crystal & symmetry & system & theory & remark & result \\
\hline
zinc-blende gallium arsenide & - & W interstitial defect (W_i), charge 0, atom: As with 4 Ga at 2.44 to 2.50 Å and 1 W at 2.85 Å, 2.9 Å from the defect & HSE06 ΔSCF on r2SCAN geometries & such values missed their lab check; one k-point can split like atoms by about 0.3 eV & As 3d core-level shift relative to the perfect crystal -0.08 eV \\
c-silicon & - & As–Se complex (AsSi–SeSi), charge +1, atom: As with 3 Si at 2.37 to 2.38 Å, part of the defect & r2SCAN ΔSCF & such values missed their lab check; one k-point can split like atoms by about 0.3 eV & ΔE_B(As 3d) relative to As_Si (q = +1) -1.13 eV; initial-state contribution to the As 3d core-level shift relative to substitutional As on the Si site in charge state +1 -1.18 eV; final-state screening term in ΔE_B(As 3d) relative to As_Si(q = +1) 0.05 eV \\
Al2O3 on the As-terminated In0.5Ga0.5As(001) surface & - & As atom (bonded to 1 Al at 2.43 Å, 1 Ga at 2.44 Å and 1 In at 2.61 Å; 4.5 Å from the defect's centre; 1.0 Å into the In0.5Ga0.5As from the interface) at an As dangling bond (backed by one Al, one Ga and one In) (charge -1; 0.8 Å into the In0.5Ga0.5As from the interface) in a stack & HSE06 ΔSCF & atoms' shifts narrowly missed their lab check; one small model of the interface; the alloy is an ordered stand-in & As 3d binding energy shift with respect to the same atom without the defect -0.22 eV \\
CuAu-I ordered InGaAs2 & P-4m2 & substitutional Ti impurity at the Ga site (TiGa), In and Ga in alternate (001) planes (the real alloy is mostly random), charge +1, atom: As with 1 Ti at 2.48 Å, 1 Ga at 2.51 Å and 2 In at 2.67 Å, 2.5 Å from the defect & HSE06 ΔSCF on r2SCAN geometries & such values missed their lab check; one k-point can split like atoms by about 0.3 eV & As 3d core-level shift relative to the perfect crystal 0.15 eV \\